Computed values

## KLi4NbO5 in P-1, No. 2
MS2 results
remark: doubtful: it includes the strain energy of another functional's geometry
formation energy from the elements: -2.37 eV/atom

## Sc2GaN3 in Immm
DFT-PBE results
remark: doubtful: it includes the strain energy of another functional's geometry
formation energy from the elements: -1.22 eV/atom

## Ga4SeS5 in P1, No. 1
PBE+D4 results
remark: doubtful: it includes the strain energy of another functional's geometry
formation energy from the elements: -0.77 eV/atom

## Li4AlGa3C4 in P-43m, No. 215
DFT (LDA) results
formation energy from the elements: -0.01 eV/atom

## AuPTeI in Pmc21, No. 26
PET-OMat-S (machine-learned potential) results
formation energy from the elements: -0.02 eV/atom

## WP (tungsten phosphide) in P-6m2, No. 187
revPBE results
remark: doubtful: it includes the strain energy of another functional's geometry
formation energy from the elements: -0.34 eV/atom

## NbSnSe3S in Pm, No. 6
PBE+D3(BJ) results
formation energy from the elements: -0.59 eV/atom

## CsK3Pt2C4 in P3m1, No. 156
DFT-r2SCAN results
remark: doubtful: it includes the strain energy of another functional's geometry
formation energy from the elements: -0.19 eV/atom

## YScIn2Al8N12 in Cm, No. 8
DFT-PBEsol results
remark: doubtful: it includes the strain energy of another functional's geometry
formation energy from the elements: -1.22 eV/atom

## La3Si2 in P4/mbm, No. 127
DFT-PBEsol results
formation energy from the elements: -0.66 eV/atom

## Zn3WN4 in Pmn21
DFT (LDA) results
remark: doubtful: it includes the strain energy of another functional's geometry
formation energy from the elements: -0.68 eV/atom

## In2NP in P3m1, No. 156
DFT-PBEsol results
formation energy from the elements: 0.06 eV/atom

## CdMnTe2 in P312, No. 149
DFT-PBE results
remark: not the ground state
formation energy from the elements: -0.15 eV/atom

## AlNbTe4 in P2/m
DFT (LDA) results
remark: doubtful: it includes the strain energy of another functional's geometry
formation energy from the elements: -0.30 eV/atom

## SrGeTeS6 in P312, No. 149
SevenNet-0 (machine-learned potential) results
formation energy from the elements: -0.40 eV/atom

## MgSn3O4 in Cm
SevenNet-l3i5+D3(BJ) (machine-learned potential) results
remark: doubtful: it relaxed to a cell whose proportions differ from the given one's by over 8%
formation energy from the elements: -1.49 eV/atom

## Ti3NbN4 in P4/mmm
DFT-PBE results
formation energy from the elements: -1.55 eV/atom

## In2Al3As5 in R3m, No. 160
PBE+D3(BJ) results
remark: doubtful: it includes the strain energy of another functional's geometry
formation energy from the elements: -0.29 eV/atom

## 2H-aluminum phosphide
PET-OMat-S (machine-learned potential) results
formation energy from the elements: -0.63 eV/atom
experiment: AlP (zincblende, F-43m): formation enthalpy -164.4 kJ/mol (298.15 K)

## W2Mo3 in C2/m, No. 12
DFT-PBE results
formation energy from the elements: 0.00 eV/atom

## Al4As3P in P63mc, No. 186
DFT (LDA) results
remark: doubtful: it includes the strain energy of another functional's geometry
formation energy from the elements: -0.50 eV/atom

## Zn2GeSiN4 in Pc, No. 7
r2SCAN+D3(BJ) results
remark: doubtful: it includes the strain energy of another functional's geometry
formation energy from the elements: -0.68 eV/atom

## Ti3VO8 in Cm, No. 8
DFT-PBE results
formation energy from the elements: -2.89 eV/atom

## TiMoSi4 in F222, No. 22
DFT-PBEsol results
remark: doubtful: it includes the strain energy of another functional's geometry
formation energy from the elements: -0.61 eV/atom

## Sn2SiGeO8 in P1, No. 1
DFT (LDA) results
remark: doubtful: it includes the strain energy of another functional's geometry
formation energy from the elements: -1.95 eV/atom

## MgCdCaO3 in C2/m, No. 12
rSCAN results
remark: doubtful: it includes the strain energy of another functional's geometry
formation energy from the elements: -2.39 eV/atom

## Y3In3GaAlN8 in C222, No. 21
SevenNet-l3i5+D3(BJ) (machine-learned potential) results
formation energy from the elements: -0.76 eV/atom

## MgAl2H8 (magnesium alanate) in P-3m1, No. 164, nanosheet, layer count 1
SevenNet-0+D3(BJ) (machine-learned potential) results
formation energy from the elements: -0.01 eV/atom

## Ge2BiSbS5 in Cm, No. 8
DFT-r2SCAN results
formation energy from the elements: -0.24 eV/atom

## InAl3 in Pmmm, No. 47
DFT-PBE results
formation energy from the elements: 0.12 eV/atom

## rock-salt ScN in Fm-3m
PW91 results
remark: doubtful: it includes the strain energy of another functional's geometry
formation energy from the elements: -1.97 eV/atom
experiment: formation enthalpy -285 kJ/mol (298 K)

## TaSe2 (tantalum diselenide) in P63/mmc, No. 194
PBE+D3(BJ) results
formation energy from the elements: -0.81 eV/atom